According to r²SCAN+rVV10, cluster of 3 Nb atoms on Ti(0001) (lowest form found, unreacted with the surface) (remark: this method missed its lab check; the slab's magnetism may be an artefact) has a binding energy per atom against isolated adatoms (positive if bound) of 0.58 eV, an energy to detach one atom as an isolated adatom of 1.05 eV, an energy per atom relative to the bulk metal of 0.99 eV and a binding energy per atom against free atoms (positive if bound) of 5.77 eV.

According to B3LYP-D4/C-PCM, the aqueous cleavage of the Si-N bond of the silicon oxynitride cluster model Si(OSiH$_{3}$)$_{3}$-NHSiH$_{3}$ by HF$_{2}$⁻ with NH$_{4}$⁺ (3 further explicit waters, etchant at 1 mol/L, its parts already together, associative path) (remark: this method missed its lab check; ωB97M-V's Si-N barriers are far below those from measured etch rates) has a Gibbs energy rise at 25 °C (between the two points that set ωB97M-V's barrier) of 59.9 kJ/mol.

At the DD-r²SCAN level, the complex formed by oxygen-site fluorine and zirconium-site yttrium in monoclinic ZrO$_{2}$ (in its lowest form at each charge) (remark: the supercell may bias an open shell's anisotropy; unreliable, as a carrier is only weakly bound; not checked against measurements) shows a lowest principal value of the elastic dipole (positive if it expands the crystal) (charge -1, Fermi level at the valence band top) of 8.7 eV, a middle principal value of the elastic dipole (positive if it expands the crystal) (charge -1, Fermi level at the valence band top) of 9.2 eV and a highest principal value of the elastic dipole (positive if it expands the crystal) (charge -1, Fermi level at the valence band top) of 14.4 eV.

At the PBEsol on r²SCAN+rVV10 geometries level, perovskite BaTiO3 with 2 La for Ba and 2 Sc for Ti in 8 formula units (one quasi-random cell, stress-free, space group Cm, pseudocubic axes a ≤ b ≤ c) (remark: not checked against measurements) shows a mean Born effective charge of La along a of 4.19 e, a mean Born effective charge of La along b of 4.19 e, a mean Born effective charge of La along c of 4.39 e, a mean Born effective charge of Ba along a of 2.83 e, a mean Born effective charge of Ba along b of 2.83 e and a mean Born effective charge of Ba along c of 2.80 e.